Calculated properties

Cu2AsCl [#156], (11-20) surface, thickness t = 5.0 Å / r²SCAN / electron affinity: 4.71 eV
MgTiN2 [#166], (11-20) surface, thickness t = 10.5 Å / PBEsol / electron affinity: 3.55 eV
BaCaSi [#62], (100) surface, thickness t = 4.2 Å / PBEsol / electron affinity: 1.98 eV
YGaSe2 [#166], (11-20) surface, thickness t = 8.1 Å / WC / electron affinity: 3.01 eV
BaAu2SnS4 [#23], (010) surface, thickness t = 3.8 Å / HISS / electron affinity: 3.51 eV
Rb2TiCl4Br2 [#139], (100) surface, thickness t = 14.3 Å / PBEsol / electron affinity: 4.87 eV
Cd4HgSTe4 [#160], (11-20) surface, thickness t = 4.5 Å / r²SCAN / electron affinity: 3.42 eV
ordered In0.5Al0.5Se [#15], (001) surface, thickness t = 9.8 Å / TASK / electron affinity: 2.89 eV
CdSnGe2O6 [#15], (001) surface, thickness t = 7.9 Å / PBEsol / electron affinity: 3.92 eV
PtSe2Br2 [#12], ultrathin sheet, N = 3 layers / rVV10 / electron affinity: 5.39 eV
Lu2TlF7 [#65], (100) surface, thickness t = 3.4 Å / HSE06 / electron affinity: 2.86 eV
Pb4SnSe2Te3 [#8], (010) surface, thickness t = 6.7 Å / r2SCAN+rVV10 / electron affinity: 4.01 eV